First-principles data

CaLa2Hg3 [P4/mmm] / DFT-r2SCAN / lowest optical phonon at the zone centre (negative if imaginary): 41.66 cm⁻¹
ZrNiZnAl [No. 164] / DFT-PBEsol / lowest optical phonon at the zone centre (negative if imaginary): 115.7 cm⁻¹ / resistivity from phonons at 300 K (in the basal plane): 55.42 μΩ cm / resistivity from phonons at 300 K (along c): 58.27 μΩ cm / electron-phonon coupling constant λ: 0.381 / electrons' mean free path at 300 K: 5.471 nm